First-principles data

Ga2Se2Te (I4_1md), sulfur-for-selenium substitution (SSe), 1/12 substitution | DSH | calculated maximum bandgap in the neighbourhood of the Fermi energy: 3.046 eV | calculated energy separation between the highest filled and lowest empty states: 3.046 eV
Mg3Pd2Ag3 (P-62m), (10-10) slab, 18.8-Å-thick slab | r2SCAN | mean nearest-neighbour distance: 2.731 Å | geometric slab thickness excluding atomic radii: 17.30 Å | shortest interatomic distance: 2.634 Å
Ta3WSe8, sheet | PBEsol | WF: 5.34 eV
MgScNi4 (F-43m), neutral scandium-on-nickel antisite (ScNi), 24-atom supercell | PBEsol | density of states N(E) averaged over approximately EF ± 0.4 eV: 0.720 states/eV per atom